Simulation summary

Compound & Symmetry & experiment & Functional & Result \\
\hline
Cs$_3$Cu$_6$Ti$_2$ReTe$_4$Se$_8$ & P1, #1 & - & DFT-r2SCAN & crystallographic density D$_x$ 4.78 g cm⁻³; decomposition energy ΔE$_d$ (compound minus competing phases) 69 meV/atom; atomization energy per atom 3.71 eV/atom \\
NaHf$_2$N$_3$ & P$\bar{3}$m1, #164 & - & DFT-r2SCAN & crystallographic density D$_x$ 9.28 g cm⁻³; decomposition energy ΔE$_d$ (compound minus competing phases) -146 meV/atom; atomization energy per atom 6.36 eV/atom \\
CdGa2Se4 & R3 & CdGa2Se4 (defect chalcopyrite, I-4): density = 5.32 g/cm³ & r2SCAN+rVV10 & crystallographic density D$_x$ 4.98 g cm⁻³; decomposition energy ΔE$_d$ (compound minus competing phases) 27 meV/atom; atomization energy per atom 3.31 eV/atom \\
Ca2TbAu2As2 & R-3m & - & DFT-r2SCAN & crystallographic density D$_x$ 7.20 g cm⁻³; decomposition energy ΔE$_d$ (compound minus competing phases) 163 meV/atom; Fermi-level density of states 0.31 per eV per atom \\
Bi$_3$SeBr$_7$ & P3m1, #156 & - & DFT-r2SCAN & crystallographic density D$_x$ 5.28 g cm⁻³; decomposition energy ΔE$_d$ (compound minus competing phases) 6 meV/atom; atomization energy per atom 2.48 eV/atom \\
CuScTi$_9$O$_{20}$ & C2/m, #12 & - & DFT-r2SCAN & crystallographic density D$_x$ 3.87 g cm⁻³; decomposition energy ΔE$_d$ (compound minus competing phases) 26 meV/atom; atomization energy per atom 6.66 eV/atom \\
Na2SO4 & P6222 & Na2SO4 (Fddd): density = 2700 kg/m³ (323 to 373 K), cohesive energy = 2877.2 kJ/mol, or 4.26 eV per atom (enthalpy of atomisation at 298.15 K) & r2SCAN+rVV10 & crystallographic density D$_x$ 2.62 g cm⁻³; decomposition energy ΔE$_d$ (compound minus competing phases) 51 meV/atom; atomization energy per atom 4.34 eV/atom \\
Zn$_3$TeS$_2$ & Cc, #9 & - & r2SCAN+rVV10 & crystallographic density D$_x$ 4.88 g cm⁻³; decomposition energy ΔE$_d$ (compound minus competing phases) 40 meV/atom; atomization energy per atom 3.07 eV/atom \\
BaAg$_2$SiS$_4$ & I$\bar{4}$2m, #121 & - & DFT-r2SCAN & crystallographic density D$_x$ 4.58 g cm⁻³; decomposition energy ΔE$_d$ (compound minus competing phases) -26 meV/atom; atomization energy per atom 4.10 eV/atom \\
NaSr$_3$LaTi$_5$O$_{15}$ & I$\bar{4}$2m, #121 & - & DFT-r2SCAN & crystallographic density D$_x$ 5.10 g cm⁻³; decomposition energy ΔE$_d$ (compound minus competing phases) 12 meV/atom; atomization energy per atom 6.45 eV/atom \\
ScSeCl & Pmmn, #59 & - & r2SCAN+D4 & crystallographic density D$_x$ 3.54 g cm⁻³; decomposition energy ΔE$_d$ (compound minus competing phases) 13 meV/atom \\
ordered Hf$_{0.75}$Ti$_{0.25}$SiO$_4$ & P$\bar{4}$m2, #115 & - & DFT-r2SCAN & crystallographic density D$_x$ 6.25 g cm⁻³; decomposition energy ΔE$_d$ (compound minus competing phases) 44 meV/atom; atomization energy per atom 7.00 eV/atom \\
Ti$_{13}$P$_2$S$_{27}$ & P3, #143 & - & HSE06+D3 & crystallographic density D$_x$ 3.44 g cm⁻³; decomposition energy ΔE$_d$ (compound minus competing phases) 57 meV/atom \\
Ga$_2$Mo$_3$O$_{12}$ & R$\bar{3}$, #148 & - & DFT-r2SCAN & crystallographic density D$_x$ 3.71 g cm⁻³; decomposition energy ΔE$_d$ (compound minus competing phases) -5 meV/atom; atomization energy per atom 5.41 eV/atom \\
Ca$_7$PdGa$_{16}$Se$_{16}$S$_{16}$ & P2, #3 & - & r2SCANh & crystallographic density D$_x$ 4.08 g cm⁻³; decomposition energy ΔE$_d$ (compound minus competing phases) 41 meV/atom \\
Sr$_5$Pt$_2$Cu$_2$Sb$_4$Cl$_2$ & R$\bar{3}$m, #166 & - & r2SCAN+rVV10 & crystallographic density D$_x$ 6.29 g cm⁻³; atomization energy per atom 4.26 eV/atom; Fermi-level density of states 0.323 per eV per atom \\